First-principles data

Q: What does r2SCAN give for In2WO6 (I-42m)?
A: The calculated band gap is 2.65 eV.

Task: estimate the HSE06 result for Hg2ZnSeTe2 (P3m1) (at 6 GPa).
Answer: calculated band gap 0.29 eV

Q: What does LDA give for FePd2Ga (P4/mmm)?
A: The calculated band gap is 0.00 eV.

Task: estimate the HSE06+D3 result for La2GeBr2 (P-3m1).
Answer: calculated band gap 0.75 eV